Task: estimate the harmonic transition-state theory on RPBE//rev-vdW-DF2 result for the reaction RuCp2* → Ru(Cp)* + (Cp)* on Ru(0001) precovered with 10.1 H per nm² (1.59 nm² cell) (remark: the search may have missed a lower arrangement of the layer; DFT didn't follow the whole path; may be too fast, as any rise to the separated fragments isn't counted; the reactant is unbound in this method, so this means little).
Answer: log10 of the forward rate constant in s⁻¹ at 200 °C -4.0, log10 of the forward rate constant in s⁻¹ at 300 °C -1.1 and log10 of the forward rate constant in s⁻¹ at 400 °C 0.9

Task: estimate the harmonic transition-state theory on RPBE//rev-vdW-DF2 result for the reaction Mo((CH3)3CN)2Cl2* → Mo(CH3C(CH2)(CH3)N)((CH3)3CN)Cl2* + H* on Mo(110) precovered with 6.8 N per nm² (1.75 nm² cell) (remark: the surface itself rearranges; the layer rearranges into a higher form than its reference, and a lower one may exist; it may split as it lands; the reactant is unbound in this method, so this means little).
Answer: log10 of the forward rate constant in s⁻¹ at 200 °C 2.5, log10 of the forward rate constant in s⁻¹ at 300 °C 4.3 and log10 of the forward rate constant in s⁻¹ at 400 °C 5.5